DFT results

r2SCAN+rVV10 gives a single Co adatom at a densely packed step edge of Au(100) (remark: this method missed its lab check on metal adatoms) an adsorption energy at the step foot, relative to the free atom (negative = bound) of -3.922 eV.
PBEsol on r2SCAN+rVV10 geometries gives a shorted metal-ferroelectric-metal structure of Pca2_1 ZrO2(001) with C-terminated TaC(111) as top and bottom electrodes (8 cation layers thick, TaC (NaCl structure) strained to the film's in-plane lattice, single-domain state, abrupt interfaces, polarization zero at cubic fluorite) (remark: the same calculation in r2SCAN+rVV10 missed its lab check; an electrode reconstructed; includes any change in the interface's bonding) a switching-induced shift of the electron injection barrier (P away from minus toward the electrode) of -0.36 eV.
LDA gives cation-codoped polar orthorhombic ZrO2 containing Ge (3.12% of cation sites) and Ce (3.12% of cation sites) (no applied stress, one SQS realization with cell contents Zr30GeCeO64) (remark: not checked against measurements) an isotropic aggregate bulk modulus, (K_V + K_R)/2 of 218 GPa and a G_VRH of 103 GPa.
r2SCAN+rVV10 gives the etch step (*Ge)(*Si)Ge(OH)2 + H2O(g) + H2O(g) → (*Si)Ge(OH)3 + *GeH + H2O(g) (H2O breaking the Ge-Ge back bond, with a second H2O as the proton's relay; once the site has reacted with 1 H2O) on Si0.5Ge0.5(100)-(2×1), with one H on each dimer atom (at the Ge that starts bonded to O at 1.79, O at 1.80, Si at 2.40 and Ge at 2.44 Å, whose 2.44 Å bond breaks, 1.22 nm² cell) (remark: its k-points omit Γ, so the gap may be too wide; one random arrangement of the alloy) a position of the slab's lowest empty electronic level after the step and loss of any gaseous product (vacuum level set to zero) of -3.22 eV.